Formula & Case & Functional & Electronic density of states near the Fermi level (within about 0.2 eV) [states/eV per atom] \\
\hline
beta-TiCu$_{3}$ & (100) facet, slab thickness = 8.5 Å & DFT (r2SCAN) & 0.738 \\
LuAu$_{3}$ & film, in (100) orientation,, ≈7 Å thick, Au → Pd substitution at the outermost Au sites & DFT-PBEsol & 0.389 \\